lone Ca atom on free-standing graphene with a six-atom hole made by deleting a single ring, where it lands | r2SCAN+rVV10 | atoms-in-molecules (AIM) charge on Ca 1.58 e | local magnetic moment on the Ca atom from Hirshfeld partitioning 0.07 μB | total magnetization 1.09 μB | d_min(Ca–C) 2.75 angstrom
CaF2 in #225, oxygen replacing fluorine, charge -1 | r2SCAN | avg. Bader charge (4 Ca sites, 2.2 Å from defect center) 1.65 e | avg. Bader charge (6 F sites, 2.8 Å from defect center) -0.85 e | avg. Bader charge (5 F sites, 3.8 Å from defect center) -0.85 e